First-principles data

At the r²SCAN+rVV10 level, an isolated Co adatom on Ag(111) under 1.5% biaxial compressive strain shows a nearest-neighbor Ag distance at the lowest-energy site of 2.56 Å, a vertical distance above the outermost atom of the clean surface, at the minimum-energy site of 1.91 Å, a QTAIM (Bader) charge at the minimum-energy site of 0.22 e, an abs(μ_spin) on the adatom (Hirshfeld, lowest site) of 2.14 μB and a hcp-site energy referenced to the fcc site of 0.003 eV.